Simulation summary

1. Al2Ga3N6Y (No. 115): DFT (PBEsol) (remark: doubtful) hole eff. mass (directional harmonic avg.) 0.826 m₀
2. LuCuGe (P63/mmc): HSE06 hybrid DFT lowest optical-branch frequency at the BZ center (negative for an imaginary mode) -75.66 cm-1
3. S5Se5Ti4Zr (No. 156), keeping the Hf4ZrS5Se5 lattice: HSE06+D3(BJ) calculated min. direct gap 0.379 eV
4. beta-NOTa, +1.6% biaxial strain parallel to (010), zero out-of-plane strain: PET-OMAD-S+D3(BJ) (machine-learned potential) strain-induced change in total energy 10.24 meV/atom, average of the two in-plane principal stresses (tension taken as positive) 9.602 GPa
5. AgGaSe2 (No. 84): r2SCAN meta-GGA heat of formation -0.45 eV/atom; vs experimental value: AgGaSe2 (I-42d): formation enthalpy = -239.4 kJ/mol (298 K, EMF)
6. TiW3 (No. 225): r2SCAN meta-GGA C44 85.93 GPa, Poisson's ratio (Voigt–Reuss–Hill average) 0.343, polycrystalline longitudinal sound velocity 4.950 km/s, polycrystalline shear wave velocity 2.421 km/s, Debye temperature derived from elastic moduli 322.4 K
7. AuCdNiSr (No. 160), +1.5% isotropic strain within the (11-20) plane: r2SCAN meta-GGA V/N 23.8 Å³ per atom
8. ordered MgS0.5Se0.5 (No. 115), +1.2% strain applied along the [001] axis: r2SCAN meta-GGA V/N 24.4 Å³ per atom